| formula | space group | system | method | remark | result |
|---|---|---|---|---|---|
| VSi2 (vanadium silicide) | P6222, No. 180 | Cu_V | r²SCAN + defect scattering theory | not checked against measurements; only the initial slope, as a whole at.% may add far less | residual resistivity in the dilute limit (averaged over directions) 73.4 μΩ cm per at.%; residual resistivity in the dilute limit (along a) 92.4 μΩ cm per at.%; residual resistivity in the dilute limit (along c) 35.3 μΩ cm per at.% |
| gaseous SrH2 | - | name: strontium dihydride | ωB97M-V without VV10//ωB97X-D3(BJ) | not checked against measurements | mean static electronic polarizability 8.06 Å³ |
| Xe + Ba system (two neutral atoms in free space) | - | lowest electronic state found, relative to the separate atoms | scalar-relativistic CCSD(T) | not checked against measurements | interaction energy (1.5 Å apart) 73.25 eV; interaction energy (1.6 Å apart) 54.71 eV; interaction energy (1.8 Å apart) 29.50 eV; interaction energy (2 Å apart) 16.06 eV; interaction energy (2.2 Å apart) 8.810 eV; interaction energy (2.4 Å apart) 4.834 eV |
| isolated F atom on free-standing pristine single-layer 1H-WS2 | - | where it lands | rev-vdW-DF2 on r²SCAN+rVV10 geometries | - | net spin moment 1 μB |
| pristine Ru(0001) | - | ordered monolayer of the carboxylic acid C5H10O2 (R-COOH → RCOO* + ½ H2, R = butyl), 4.54 molecules per nm², 2 per cell | rev-vdW-DF2 | this kind of calculation missed its lab check | monolayer thickness (from the uncoated surface's top atom to the molecules', not counting H) 6.3 Å |
| gas-phase dissociative ionization e⁻ + iPr-fmd → (CH3)2CHNCNCH(CH3)2 + H⁺ + 2 e⁻ | - | parent molecule: the neutral radical of the N,N'-diisopropylformamidinato ligand | ωB97M-V//ωB97X-D3(BJ) | not checked against measurements | thermochemical threshold energy at 0 K 14.90 eV |
| C at the Σ17 (530)[001] symmetric tilt boundary in bcc Mo | - | one solute atom per 0.87 nm² | RPBE | the same calculation in r2SCAN missed its lab check | segregation energy from an interstitial site in bulk Mo (negative if bound) (most stable site) -2.02 eV |
| gaseous InMe2(vinyl) | - | name: dimethyl(vinyl)indium | binary-encounter-Bethe (BEB) theory on Hartree-Fock orbitals with an ωB97M-V threshold | not checked against measurements | electron-impact ionization rate coefficient (Maxwellian electrons, kT = 2 eV) 5.1e-16 m³/s; electron-impact ionization rate coefficient (Maxwellian electrons, kT = 3 eV) 3.7e-15 m³/s; electron-impact ionization rate coefficient (Maxwellian electrons, kT = 5 eV) 2.2e-14 m³/s; electron-impact ionization rate coefficient (Maxwellian electrons, kT = 10 eV) 1.1e-13 m³/s |
| amorphous Ga-Zn-O with Ga:Zn = 2:1 | - | Ga atom (neighbours O at 1.82, 1.88 and 1.94 Å; nearest metal Ga at 2.98 Å; 1.71 Å from the defect) with the most spin in its sphere at an O vacancy holding one H (charge 0; as H on metal; the missing O was bonded to 3 Ga; nearest metals Ga at 1.7 Å, Ga at 1.7 Å, Ga at 2.0 Å, Ga at 3.3 Å and Zn at 3.4 Å) | DFT (r2SCAN) | a learned potential made the glass; this form is never the stable one in HSE06 | net s spin on the atom (in its PAW sphere) 0.155 electrons; net p spin on the atom (in its PAW sphere) 0.119 electrons; net d spin on the atom (in its PAW sphere) 0.002 electrons |
| [Pb(C2H4NO2)(H2O)3]⁺ in aqueous solution | - | roughly square pyramidal, singlet, ligand bound by 1 amine N and 1 carboxyl O; ligand, in any protonation state: glycinate | ωB97M-V/SMD//B3LYP-D4 with no outer waters | - | Wiberg bond order from Pb to the ligand's carboxyl O 0.32; Wiberg bond order from Pb to the ligand's amine N 0.38; lowest Wiberg bond order from Pb to water 0.17; highest Wiberg bond order from Pb to water 0.20 |
| COS adsorbed at the bare (-111) face of monoclinic HfO2 | - | coverage 0.76 per nm², intact | r²SCAN+rVV10 | - | shortest bond from adsorbate S to surface Hf 2.72 Å; shortest bond from adsorbate C to surface Hf 2.67 Å; shortest bond from adsorbate O to surface Hf 2.20 Å; shortest bond from adsorbate C to surface O 1.33 Å; largest change in S-C bond length on adsorption 0.149 Å; largest change in C-O bond length on adsorption 0.105 Å |
| Pbcn-phase HfO2 with Mg substituting 3.12% of the cations, compensated by O vacancies at 1.56% of O sites | - | clamped to the polar phase's (001) plane at -2% biaxial strain, in its own lowest orientation, one quasi-random Hf31MgO63 cell | r²SCAN+rVV10 | not checked against measurements | energy relative to the polar Pca21 film 45.4 meV per formula unit |
| pair of neutral Sr atoms in vacuum | - | lowest electronic state found, the interaction energy over the bare nuclei's repulsion | scalar-relativistic r²SCAN | not checked against measurements | screening function (1.3 Å apart) 0.00436; screening function (1.4 Å apart) 0.00333; screening function (1.5 Å apart) 0.00258; screening function (1.6 Å apart) 0.00199; screening function (1.8 Å apart) 0.00120; screening function (2 Å apart) 0.000740 |
| Si(100) (2×1) reconstructed surface with every dimer atom capped by one H | - | reaction Mo(C6H6)2 → Mo(C6H6)* + C6H6, 1.18 nm² cell, gas at 10 Pa | transition-state theory on HSE06-D3(BJ)//r²SCAN+rVV10 | r2SCAN+rVV10 missed its lab check on sticking probabilities; a lower path may exist; other bonds change too; the saddle covers only part of the step | Arrhenius activation energy of the reaction from the adsorbed state (250 °C) 1.79 eV; log10 of the rate constant of the reaction from the adsorbed state in s⁻¹ (250 °C) -4.0; log10 of the reverse rate constant in s⁻¹ (250 °C) 0.4 |
| aqueous [Cu(C7H4O3)(H2O)4] | - | octahedral, doublet, ligand bound by 1 carboxyl O and 1 phenolic O; ligand, in any protonation state: salicylate | ωB97M-V/SMD//B3LYP-D4 with no outer waters | - | Wiberg bond order from Cu to the ligand's phenolic O 0.29; Wiberg bond order from Cu to the ligand's carboxyl O 0.25; lowest Wiberg bond order from Cu to water 0.05; highest Wiberg bond order from Cu to water 0.14 |
| amorphous sp²-bonded BN | - | reaction B-N + H2 → B-H + H-N of one molecule with one B-N bond, at one 1.46 Å bond picked as typical, with the attacked B bonded to 3 N, and the leaving N to 3 B at angles of 119° and 129° to the bond, at the transition state | r²SCAN+rVV10 | the glass is a bond-switching model; the attacked bond doesn't fully break | Bader charge of the attacked B 2.24 e; Bader charge of the leaving N -2.15 e; Bader charge of the molecule's attacking H -0.46 e; Bader charge of the transferred H 0.38 e |